formula  symmetry  system  method  remark  result
Hf0.5Zr0.5O2:Er (Pca2₁, 18.8% cation-site substitution, 4.69% of O sites vacant for charge balance)  -  fully relaxed, one Hf13Zr13Er6O61 special quasirandom structure (SQS), single-domain, x_1 along the long axis and x_3 along P, with P referenced to fluorite  HSE06  not checked against measurements; the polar phase is strongly distorted; a more distorted form of the stress-free polar phase is lower; functionals disagree widely  piezoelectric coefficient e33 -0.49 C m⁻²
gaseous RhCp(CO)2  -  name: dicarbonyl(cyclopentadienyl)rhodium  ωB97X-D3(BJ)  -  shortest distance from the central rhodium atom to a ligand carbon atom 1.865 angstrom; longest center-to-ligand Rh–C distance 2.294 angstrom; angle subtended at Rh by two C atoms 91 deg; angle between the Rh–C bond and the Rh–Cp centroid vector 135 deg
SiCl3CH2CHCH2 adsorbed on Ni/Si-terminated NiSi(111)  -  -  rev-vdW-DF2  this method missed its lab check on binding energies  Gibbs adsorption energy within the harmonic approximation at 200 °C and 10 Pa -0.28 eV; Gibbs adsorption energy within the harmonic approximation at 300 °C and 10 Pa 0.03 eV; Gibbs adsorption energy within the harmonic approximation at 400 °C and 10 Pa 0.34 eV
SiMe3(NMe2) adsorbed on bare rutile TiO2(110)  -  undissociated, 0.87 molecules/nm²  r2SCAN+rVV10  -  Q_Bader(adsorbate), net 0.13 e; adsorption-induced vacuum level shift -0.97 eV
amorphous In-Ga-Zn-O (In:Ga:Zn = 10:1:1)  -  O atom (of a hydroxyl; neighbours In at 2.29 Å (which has 6 O), In at 2.34 Å (6 O), In at 2.43 Å (6 O); H at 0.974 Å; 0.97 Å from the defect) at interstitial H (charge +1; as a hydroxyl; nearest metals In at 2.6 Å, In at 2.7 Å, In at 2.7 Å, Ga at 2.9 Å and In at 3.0 Å)  r2SCAN with half a core hole  such values missed their lab check; a learned potential made the glass  O K-edge XANES onset shift (same atom, with defect minus without) 2.45 eV; O K-edge XAS centroid shift vs. the same atom in the defect-free structure 1.20 eV
t-phase ZrO2 (P42/nmc) with 9.38% Mg (cation-site basis) and 4.69% compensating O vacancies (O-site basis)  -  cell and ions relaxed to zero stress, single Zr29Mg3O61 SQS cell  r2SCAN+rVV10  -  Mg effective coordination number 5.4; average bond length of Mg 2.117 angstrom; Zr effective coordination number 6.8; average bond length of Zr 2.154 angstrom; O effective coordination number 3.5; average bond length of O 2.152 angstrom
a-InZnO (In:Zn = 1:5)  -  O atom (bonded to 2 In and 2 Zn; 3.07 Å from the defect) at an O vacancy holding one H (charge +1; as H on metal; the missing O was bonded to 3 In; nearest metals In at 2.1 Å, In at 2.2 Å, In at 2.9 Å, In at 3.5 Å and Zn at 3.6 Å)  r2SCAN  such values missed their lab check; a learned potential made the glass  ¹⁷O quadrupolar coupling constant C_Q -3.28 MHz; η_Q 0.43
a-SiO2 (4.1 OH/nm²)  -  band of the O-H stretch of OH bonded to Si (one mode per cell) at the reacting site before the step O-H* + SiMe3(OEt) → O-SiMe3* + EtOH, 1.5 nm² supercell  rev-vdW-DF2  such values missed their lab check in r2SCAN+rVV10; one small patch, and a learned potential made the glass  harmonic wavenumber 3706 cm⁻¹
gas-phase dissociative ionization e⁻ + InH(NMe2)2 → In(NMe2)2 + H⁺ + 2 e⁻  -  -  r2SCAN-D4//ωB97X-D3(BJ)  not checked against measurements  thermochemical threshold at 0 K 16.31 eV
gaseous W(CO)3(PH3)⁺  -  doublet, cation of: tricarbonyl(phosphine)tungsten  r2SCAN-D4//ωB97X-D3(BJ)  -  electronic energy of the quartet relative to the doublet 0.52 eV
pristine am-InGaZnO4 surface  -  C atom (in C2H5; bonded to 3 H and C) of reacted AlEt3 (split into C4H10Al (on O) and C2H5 (on Ga)), surface coverage 0.86 nm⁻²  r2SCAN+rVV10  one small patch, and a learned potential made the glass; other products may be lower  shortest C–H bond length 1.09 angstrom; maximum bond distance r_max(C–H) 1.10 angstrom; d(C–C) 1.53 angstrom; height above the topmost non-hydrogen atom of the adsorbate-free surface 1.2 angstrom
outward diffusion of N at the Rh(111) surface  -  1.8 N atoms/nm², from its most stable site 2.15 to 4.3 Å deep to that up to 2.15 Å deep  BEEF-vdW on rescaled rev-vdW-DF2 geometries  -  overall activation energy (no ZPE) 1.58 eV
aqueous conversion of [ZrCl(H2O)7]³⁺ (dodecahedral, singlet) to [ZrCl(H2O)6]³⁺ (capped trigonal prismatic, singlet)  -  balanced with H2O(l)  LC-ωPBE-D3(BJ)/SMD//B3LYP-D4 with no outer waters  not checked against measurements  Gibbs energy change under standard-state conditions at 25 °C 8.2 kJ/mol
antipolar orthorhombic Hf0.5Zr0.5O2 (Pbca) with 3.12 cat.% Y, 3.12 cat.% Sc and charge-compensating oxygen vacancies (1.56% of O sites)  -  cell and ions relaxed to zero stress, single Hf15Zr15YScO63 SQS cell  r2SCAN  not checked against measurements  shortest lattice parameter of the pseudocubic cell 5.038 angstrom; b_pc (a_pc ≤ b_pc ≤ c_pc) 5.101 angstrom; longest pseudocubic lattice parameter 5.252 angstrom
gaseous CH2FCH2F  -  name: 1,2-difluoroethane  CCSD(T)//ωB97X-D3(BJ)  not checked against measurements; the ion is at best metastable  anion vertical detachment energy (anion consists of loosely bound fragments) 4.19 eV
amorphous Si2N2O slab bearing NH2 (1.7 nm⁻²), OH (3.4 nm⁻²) and NH (3.4 nm⁻²)  -  Si3H8 adsorbed, 1.18 nm² surface unit cell  optB88-vdW//r2SCAN+rVV10  not checked against measurements; one patch of a glass that a learned potential made; the slab has a lower form  molecular adsorption energy, E(surface + molecule) − E(surface) − E(molecule) -0.72 eV
partially Br-substituted Si(110):H (one H per top Si atom, 4.8 H nm⁻² exchanged for Br)  -  removal of one surface atom as SiBr4(g), surface unit cell of 1.25 nm²  RPBE//r2SCAN+rVV10  not checked against measurements; an upper bound  E_rem, lowest value among the sites found, any ligands sourced from the surface 4.02 eV
N vacancy in the interfacial region of pseudomorphic Al0.25Ga0.75N on GaN(0001)  -  4.2 Å into the GaN from interface 1, the Ga face, (0001), of GaN against Al0.25Ga0.75N, at a site bonded to 4 Ga, Fermi level at the VBM of GaN, against N2 molecules  HISS  one site in one model; not checked against measurements  E^f (q = +3) -0.71 eV; E^f (q = +2) 0.23 eV; E^f (q = +1) 1.09 eV; E^f (q = 0) 4.71 eV; E^f (q = -1) 8.38 eV
H2Se on an unpassivated Ge(100) wafer surface, p(2×2) with buckled dimers  -  undissociated, 0.78 molecules/nm²  rev-vdW-DF2//r2SCAN+rVV10  the same calculation in r2SCAN+rVV10 missed its lab check; at best metastable, as a reacted form is lower in r2SCAN+rVV10  adsorption energy (negative if bound) -0.74 eV
monoclinic HfO2  P2_1/c  Zr incorporated on the Hf sublattice (ZrHf), neutral defects, 1 × 10²⁰ cm⁻³, directionally averaged  PBEsol (partly with r2SCAN force constants) + T-matrix and Boltzmann transport  the same calculation in r2SCAN missed its lab check; the host's anharmonic force constants fit less well than usual  κ_lat(200 K) 20.7 W/m·K; κ_lat(400 K) 9.29 W/m·K; κ_lat(600 K) 6.21 W/m·K
gas-phase dissociation Sn(allyl)Me3⁺ → SnMe3⁺ + allyl  -  -  ωB97M-V//ωB97X-D3(BJ)  not checked against measurements  ΔE_diss(0 K) 1.05 eV
Ir4Si5  P2_1/m  r2SCAN-relaxed structure, b < a < c  r2SCAN + Boltzmann transport with a constant relaxation time  this method missed its lab check on Hall coefficients for a constant mean free path; so anisotropic that a polycrystal's value can lie far from the mean  orientation-averaged normal Hall coefficient at 295 K (low field, negative for n-type conduction) -5.64 ×10⁻¹⁰ m³/C
gas-phase reaction Al(CH3CH(CH2)CH3)2Cp → AlH(CH3CH(CH2)CH3)Cp + CH3C(CH2)CH3  -  -  CCSD(T)//PBE0-D3(BJ)  the same calculation in ωB97M-V missed its lab check  molar reaction enthalpy at 298 K 101.9 kJ/mol
P21/c-phase HfO2 with 12.5% of cation sites La, 6.25% of cation sites Ti and 3.12% of O sites vacant to compensate charge  -  cell and ions relaxed to zero stress, single Hf26La4Ti2O62 SQS cell  r2SCAN+rVV10  not checked against measurements  bulk modulus (Voigt–Reuss–Hill average) 184 GPa; Hill-averaged shear modulus 83 GPa